Crystal, Space group, System, Theory, Mean in-plane stress (negative in compression) [GPa]
TiNb3CN3, "P4/mmm, tetragonal", "+2% biaxial strain parallel to (001), zero out-of-plane strain", DFT-PBEsol, 13.69